Q: What does r2SCAN give for Ru₂CuSn [Fm3̄m, cubic]?
A: The net spin moment is 0.36 μB/atom.

Q: What does r2SCAN give for La₂Cr₂B₃ [C2/m, monoclinic] (remark: the magnetic order is undecided)?
A: The net spin moment is 0.05 μB/atom.

Q: What does r2SCAN+rVV10 give for ZrTe2 [P63/mmc]?
A: The net spin moment is 0.00 μB/atom.

Q: What does r2SCAN+rVV10 give for Ni₃PdSb₃ [Pbcm, orthorhombic]?
A: The net spin moment is 0.00 μB/atom.

Task: estimate the r2SCAN result for TlCuFe2Se2S2 [Ccc2].
Answer: net spin moment 0.00 μB/atom

Task: estimate the r2SCAN result for LuSc₂Co₄Pd₂In₃ [Immm, orthorhombic].
Answer: net spin moment 0.00 μB/atom

Q: What does r2SCAN+U give for MgCoPdO₃ [P2/m, monoclinic]?
A: The net spin moment is 0.00 μB/atom.

Q: What does r2SCAN give for Dy₂MgS₄ [C2/m, monoclinic] (remark: 4f moments left out)?
A: The net spin moment is 0.00 μB/atom.